First-principles data

* beta-FeP4 (C2/c): r2SCAN meta-GGA valence-band separation Ev1 − Ev2 0.21 eV
* PdSeO3 (Pnma): r2SCAN meta-GGA valence-band separation Ev1 − Ev2 0.00 eV
* C8H5Cl2NO2S4 (P-1): r2SCAN+rVV10 valence-band separation Ev1 − Ev2 0.19 eV
* Ca2AuO2Cl (R-3m): r2SCAN meta-GGA valence-band separation Ev1 − Ev2 0.03 eV
* ordered Cd0.25Zn0.75Se (P-43m): r2SCAN meta-GGA valence-band separation Ev1 − Ev2 0.00 eV
* YHAt2 (P6_3/mmc): r2SCAN+rVV10 valence-band separation Ev1 − Ev2 0.05 eV
* C14H12CdO7 (Ima2): r2SCAN+rVV10 valence-band separation Ev1 − Ev2 0.00 eV
* KLa2CuS4 (potassium lanthanum copper sulfide) (Cmcm): r2SCAN+rVV10 valence-band separation Ev1 − Ev2 0.00 eV